Computed values

The reaction Si2H6 → SiH3* + SiH3* on amorphous HfO<sub>2</sub> film surface with an areal OH density of 6.7/nm² (1.19 nm² surface unit cell, gas-phase pressure of 10 Pa) was studied in transition-state theory on ωB97M-V//r2SCAN+rVV10 (remark: r2SCAN+rVV10 missed its lab check on sticking probabilities; one patch of a glass that a learned potential made; other bonds change too; with estimated vibrations), where its log10 of the forward rate constant from the adsorbed state (s⁻¹) at 250 °C equals 2.4.

Within transition-state theory on rev-vdW-DF2//r2SCAN+rVV10, the reaction Mo(NMe2)4 → Mo(NMe2)3* + NMe2* (Mo(NMe2)4 = tetrakis(dimethylamido)molybdenum) at a full inhibitor layer of butanethiol (bound by BuSH → C4H9S* + ½ H2; 6.1 per nm²) on clean W(110) (1.48 nm² surface unit cell, gas-phase pressure of 10 Pa) (remark: not checked against measurements; a surface atom is drawn up, over an unknown barrier; from a constrained structure, not a true saddle; with estimated vibrations) is found to have a log10 of the forward rate constant from the adsorbed state (s⁻¹) at 250 °C of -78.8.

The reaction Hf(OtBu)4 → C16H35HfO4* + H* (by C-H scission, with the H going to the surface's N; Hf(OtBu)4 = tetrakis(tert-butoxo)hafnium) on bare TiN(100) (1.78 nm² cell, gas at 10 Pa) was studied in transition-state theory on rev-vdW-DF2//r2SCAN+rVV10 (remark: this method missed its lab check on sticking probabilities), where its log10 of the forward rate constant from the adsorbed state (s⁻¹) at 250 °C equals 1.0.

The reaction N-H* + HfCp(NMe2)3 → N-Hf(C5H5)(NMe2)2* + HNMe2 (HfCp(NMe2)3 = (cyclopentadienyl)tris(dimethylamido)hafnium) on β-Si<sub>3</sub>N<sub>4</sub>(0001) (surface coverage per nm²: 6.0 Cl, 6.0 NH) (1.50 nm² surface unit cell, gas-phase pressure of 10 Pa) was studied in transition-state theory on HSE06-D3(BJ)//r2SCAN+rVV10 (remark: r2SCAN+rVV10 missed its lab check on sticking probabilities; a higher saddle may lie on the way; an unconfirmed saddle; an upper limit; with estimated vibrations), where its log10 of the forward rate constant from the adsorbed state (s⁻¹) at 250 °C equals -24.1.

The reaction O-H* + TiBr4 → O-TiBr3* + HBr at a full inhibitor layer of (dimethylamino)trimethylsilane (bound by SiMe3(NMe2) + H* → SiC3H9* + C2H7N; 2.8 per nm²) on amorphous SiO<sub>2</sub> film surface with an areal OH density of 4.1/nm² (1.45 nm² surface unit cell, gas-phase pressure of 10 Pa) was studied in transition-state theory on rev-vdW-DF2//r2SCAN+rVV10 (remark: not checked against measurements; one patch of a glass that a learned potential made; the slab has a lower form; with estimated vibrations), where its log10 of the forward rate constant from the adsorbed state (s⁻¹) at 400 °C equals -4.0.

Within transition-state theory on optB88-vdW//r2SCAN+rVV10, the reaction Ru(dmpd)2 → Ru(dmpd)* + dmpd* (Ru(dmpd)2 = bis(2,4-dimethylpentadienyl)ruthenium) on bare Cu(111) (1.48 nm² cell, gas at 10 Pa) (remark: r2SCAN+rVV10 missed its lab check on sticking probabilities; from a constrained structure, not a true saddle; with estimated vibrations) is found to have a log10 of the forward rate constant from the adsorbed state (s⁻¹) at 250 °C of -3.6.

Within transition-state theory on optB88-vdW//r2SCAN+rVV10, the reaction [C5H13O2Si]* + Mo(CO)6 → [C5H13O2Si]Mo(CO)5* + CO at a full inhibitor layer of trimethoxy(propyl)silane (bound by Si(nPr)(OMe)3 → SiC5H13O2* + CH2O* + ½ H2; 2.0 per nm²) on clean Mo(110) (1.54 nm² surface unit cell, gas-phase pressure of 10 Pa) (remark: not checked against measurements; from a constrained structure, not a true saddle; the top may be a constrained point on the way into the layer; with estimated vibrations) is found to have a log10 of the forward rate constant from the adsorbed state (s⁻¹) at 250 °C of 1.0 and a log10 of the fraction of impinging molecules that react at 250 °C of -10.0.

Within transition-state theory on HSE06-D3(BJ)//r2SCAN+rVV10, the reaction F* + Hf(NEtMe)4 → NEtMe* + HfF(NEtMe)3 (Hf(NEtMe)4 = tetrakis(ethylmethylamido)hafnium) on amorphous Al2O3 with 7.2 F per nm² (2.22 nm² cell, gas at 10 Pa) (remark: r2SCAN+rVV10 missed its lab check on sticking probabilities; a lower path may exist; includes a rearrangement of the surface; one patch of a glass that a learned potential made; the saddle may be that of another motion; the slab has a lower form; with estimated vibrations) is found to have a log10 of the forward rate constant from the adsorbed state (s⁻¹) at 250 °C of -12.1.

Within transition-state theory on optB88-vdW//r2SCAN+rVV10, the reaction O-[C3H9Si]* + MoCl5 → O-MoCl4* + [C3H9Si]Cl at a full inhibitor layer of (dimethylamino)trimethylsilane (bound by SiMe3(NMe2) + H* → SiC3H9* + C2H7N; 3.4 per nm²) on OH/H-terminated Si(100)-(2×1) (one of each per dimer, all OH on the same side of the dimer row) (1.18 nm² surface unit cell, gas-phase pressure of 10 Pa) (remark: not checked against measurements; an electron may have moved between the precursor and the surface; from a constrained structure, not a true saddle; with estimated vibrations) is found to have a log10 of the forward rate constant from the adsorbed state (s⁻¹) at 400 °C of -22.1.

Within transition-state theory on rev-vdW-DF2//r2SCAN+rVV10, the reaction Si-H* + Ru(EtCp)2 → Si-Ru(EtCp)* + EtCpH (Ru(EtCp)2 = bis(ethylcyclopentadienyl)ruthenium) on H/Si<sub>0.5</sub>Ge<sub>0.5</sub>(100)-(2×1) (two H per dimer, one on each atom) (1.22 nm² surface unit cell, gas-phase pressure of 10 Pa) (remark: this method missed its lab check on sticking probabilities; a lower path may exist; one random arrangement of the alloy; with estimated vibrations) is found to have a log10 of the forward rate constant from the adsorbed state (s⁻¹) at 250 °C of -2.2.

Within transition-state theory on optB88-vdW//r2SCAN+rVV10, the reaction Ru(cymene)(chd·H)* + H2 → Ru(chd·H)(H2)* + cymene (with the co-reactant's H-H bond parted) on a-TiO<sub>2</sub>:OH (4.1 per nm²) with O-Ru(cymene)(chd·H)* from the O-H* + Ru(cymene)(chd) step (1.46 nm² surface unit cell, gas-phase pressure of 10 Pa) (remark: not checked against measurements; a lower path may exist; an approximate top, which may be no true saddle; one patch of a glass that a learned potential made; with estimated vibrations) is found to have a log10 of the forward rate constant from the adsorbed state (s⁻¹) at 250 °C of -4.0.

Within transition-state theory on rev-vdW-DF2//r2SCAN+rVV10, the reaction O-H* + Ru(EtCp)(dmpd) → O-Ru(dmpd)* + EtCpH (Ru(EtCp)(dmpd) = (2,4-dimethylpentadienyl)(ethylcyclopentadienyl)ruthenium) on native oxide of tungsten, modeled as amorphous WO<sub>3</sub> with 4.1 OH per nm² (1.46 nm² surface unit cell, gas-phase pressure of 10 Pa) (remark: this method missed its lab check on sticking probabilities; one patch of a glass that a learned potential made) is found to have a log10 of the forward rate constant from the adsorbed state (s⁻¹) at 250 °C of 6.0.

Within transition-state theory on rev-vdW-DF2//r2SCAN+rVV10, the reaction HfCp(NMe2)3 → Hf(C5H5)(NMe2)2* + NMe2* (HfCp(NMe2)3 = (cyclopentadienyl)tris(dimethylamido)hafnium) at a full inhibitor layer of octylphosphonic acid (bound by OctPO3H2 → PC8H18O3* + ½ H2; 5.7 per nm²) on bare Ru(0001) (1.57 nm² cell, gas at 10 Pa) (remark: not checked against measurements; a surface atom is drawn up, over an unknown barrier; from a constrained structure, not a true saddle; with estimated vibrations) is found to have a log10 of the forward rate constant from the adsorbed state (s⁻¹) at 250 °C of -90.7.

The reaction O-H* + Ru(EtCp)2 → O-Ru(EtCp)* + EtCpH (Ru(EtCp)2 = bis(ethylcyclopentadienyl)ruthenium) at a full inhibitor layer of 3-hexyne (bound by hexyne + H* → C6H11*; 2.8 per nm²), less one molecule per cell, on wurtzite CoO(0001) with 5.7 bridging OH per nm² (a model of cobalt's native oxide) (1.40 nm² cell, gas at 10 Pa) was studied in transition-state theory on HSE06-D3(BJ)//r2SCAN+rVV10 (remark: not checked against measurements; with estimated vibrations), where its log10 of the forward rate constant from the adsorbed state (s⁻¹) at 250 °C equals -16.6.

Within transition-state theory on rev-vdW-DF2//r2SCAN+rVV10, the reaction Ru(acac)2(CO)2 → Ru(acac)2(CO)* + CO* (Ru(acac)2(CO)2 = bis(acetylacetonato)dicarbonylruthenium) on bare Pt(111) (1.67 nm² cell, gas at 10 Pa) (remark: this method missed its lab check on sticking probabilities; the adsorbed molecule has a nearly broken bond; with estimated vibrations) is found to have a log10 of the forward rate constant from the adsorbed state (s⁻¹) at 250 °C of 4.4.

Within transition-state theory on rev-vdW-DF2//r2SCAN+rVV10, the reaction Ru(chd)(CO)3 → RuC9H8O3* (in which its C bonds to the surface's N; Ru(chd)(CO)3 = tricarbonyl(1,3-cyclohexadiene)ruthenium) on bare TaN(100) (cubic, distorted) (1.54 nm² surface unit cell, gas-phase pressure of 10 Pa) (remark: this method missed its lab check on sticking probabilities; a structure isn't fully relaxed; its electronic state is in doubt; the ideal slab's distortion is peculiar to this cell; with estimated vibrations) is found to have a log10 of the forward rate constant from the adsorbed state (s⁻¹) at 250 °C of 1.5.

The reaction Ru(chd)(CO)2* + H2 → Ru(chd)(CO)(H2)* + CO on hydroxylated monoclinic ZrO2(-111), with 4.5 bridging OH per nm², carrying the product of Ru(chd)(CO)3 → Ru(chd)(CO)2* + CO (1.33 nm² cell, gas at 10 Pa) was studied in transition-state theory on ωB97M-V//r2SCAN+rVV10 (remark: not checked against measurements), where its log10 of the forward rate constant from the adsorbed state (s⁻¹) at 250 °C equals 0.9.

The reaction O-[C4H12NSi]* + MoCl5 → O-MoCl4* + [C4H12NSi]Cl at a full inhibitor layer of bis(dimethylamino)dimethylsilane (bound by SiMe2(NMe2)2 + H* → SiC4H12N* + C2H7N; 2.0 per nm²) on a-MoO<sub>3</sub> with 4.1 OH/nm² (Mo native oxide model) (1.46 nm² surface unit cell, gas-phase pressure of 10 Pa) was studied in transition-state theory on HSE06-D3(BJ)//r2SCAN+rVV10 (remark: not checked against measurements; a structure isn't fully relaxed; one patch of a glass that a learned potential made; with estimated vibrations), where its log10 of the forward rate constant from the adsorbed state (s⁻¹) at 400 °C equals 7.0.

Within transition-state theory on rev-vdW-DF2//r2SCAN+rVV10, the reaction O-H* + HfCl4 → O-HfCl3* + HCl on OH-terminated hexagonal La<sub>2</sub>O<sub>3</sub>(0001) at a coverage of 10.0 OH nm⁻² (1.20 nm² surface unit cell, gas-phase pressure of 10 Pa) (remark: this method missed its lab check on sticking probabilities; a higher saddle may lie on the way; includes a rearrangement of the surface; other bonds change too; the saddle may be that of another motion; the slab has a lower form; the surface has many forms, and lower ones may exist) is found to have a log10 of the forward rate constant from the adsorbed state (s⁻¹) at 250 °C of 2.2.